Simulation summary

PBE+D3(BJ) gives a Pb dopant on an Ag site in 3R-silver indium oxide (1 in 7) (remark: doubtful: it includes the strain energy of another functional's geometry) a substitution energy of -0.14 eV. DFT (PBEsol) gives tetragonal NiRuSi2 (space group P4/mmm) a bulk modulus B of 239 GPa.